Calculations on tetragonal Ta$_{2}$AuNiCu$_{2}$In$_{2}$ (space group P$\bar{4}$m2) with r²SCAN+rVV10 yield a volume per atom of 16 Å³ per atom.
With rev-vdW-DF2, we obtain for trigonal Ga$_{4}$Al$_{4}$TeSe$_{7}$ (space group P3m1) (under biaxial strain of -1.5% in the (0001) plane) a volume per atom of 25 Å³ per atom.
Calculations on trigonal La$_{3}$TiAl$_{2}$O$_{9}$ (space group P$\bar{3}$m1) (under biaxial strain of -1.5% in the (11$\bar{2}$0) plane) with r²SCAN yield a volume per atom of 11 Å³ per atom.
Calculations on C4H9NO4Se (space group Pc) (+0.8% biaxial strain in the (001) plane) with rVV10 yield a volume per atom of 10 Å³ per atom.